r2SCAN+rVV10 predicts that the reaction MoCl5 → MoCl4* + Cl* (dissociative adsorption) on Cu(110) surface, no adsorbates or surface termination groups (1.08 nm² cell) has a q$_{B}$(reacting Cu, TS) of 0.21 e, a q$_{B}$(reacting Mo, TS) of 1.34 e and a q$_{B}$(reacting Cl, TS) of -0.55 e.